First-principles data

LuAg2 [P6/mmm] by PET-MAD-S 1.6 (machine-learned potential) (remark: without LO-TO splitting) -> highest phonon wavenumber at q = 0 (without LO–TO splitting) 173 cm⁻¹
Nb (columbium) by PET-MAD-S 1.6 (machine-learned potential) -> isotropic shear modulus μ (Hill approximation) 7.86 GPa, E_Hill 23.02 GPa, single-crystal elastic constant C11 142.6 GPa, single-crystal elastic constant C12 88.74 GPa, single-crystal elastic constant C44 2.27 GPa, Hill-averaged Poisson ratio 0.464 [measured: shear modulus 37.4 GPa, Young's modulus 100 GPa (bcc, 293 K), C11 242 GPa (bcc), C12 135 GPa (single crystal, 300 K), C44 28.2 GPa (bcc, single crystal, 298 K), Poisson's ratio 0.397 (bcc)]
InSeBr (indium selenobromide) [P3m1] by SCAN (remark: doubtful: it includes the strain energy of another functional's geometry) -> energy per atom referenced to the P63mc structure 1.84 meV per atom
PbZn2O3 [Immm], in the BaZn2O3 lattice by SevenNet-l3i5 (machine-learned potential) -> isotropic shear modulus μ (Hill approximation) 30.87 GPa, E_Hill 83.49 GPa, Hill-averaged Poisson ratio 0.352, aggregate compressional wave velocity VP 4.205 km s⁻¹, aggregate shear-wave velocity VS 2.008 km s⁻¹, Debye temperature from elastic wave velocities 279.3 K